Simulation summary

formula  case  functional  remark  result
α-cristobalite SiO$_{2}$(101) slab bearing 4.9 single silanols (≡Si-OH) per square nanometer of surface  band of the rock of CH3 bonded to N (mixed with the symmetric N-C stretch of CH3 bonded to N; the 5th highest in wavenumber of 5 such; one mode per cell) at the reacting site after the step O-H* + SiMe2(NMe2)2 → O-SiMe(NMe2)2* + CH4, 1.6 nm² per periodic cell  DFT-PBEsol  not checked against measurements; the product may have lower forms  infrared intensity (per cell, field normal to the surface) 53 km/mol
Si(110) covered with hydrogen except at the reacting site  band of the Si-H stretch of SiH3 bonded to Si (one mode per cell) at the reacting site after the step SiH3Cl(g) → SiH3* + Cl* (at two bonded surface atoms (bare Si and bare Si)), 1.3 nm² per periodic cell  DFT-PBEsol  not checked against measurements; the product may have lower forms  infrared intensity (per cell, field normal to the surface) 0.1 km/mol
(0001) surface of β-Si$_{3}$N$_{4}$ bearing 6.0 NH$_{2}$ and 6.0 NH per square nanometer  band of the scissor of NH2 bonded to Si (2 modes per cell) at the reacting site before the step N-H* + SiH3(NiPr2) → N-SiH3* + HNiPr2, 1.5 nm² per periodic cell  DFT-PBEsol  not checked against measurements; rough, from few k-points  infrared intensity (per cell, summed over both in-plane directions) 25 km/mol
2×1-reconstructed (100) face of germanium with one hydrogen atom chemisorbed on every dimer atom  band of the rock of CH3 bonded to N (the 3rd highest in wavenumber of 3 such; 6 modes per cell) at the reacting site after the step Ge-H* + Hf(NMe2)4 → Ge-Hf(NMe2)3* + HNMe2, 1.3 nm² per periodic cell  DFT-PBEsol  not checked against measurements; the product may have lower forms  infrared intensity (per cell, field normal to the surface) 0.8 km/mol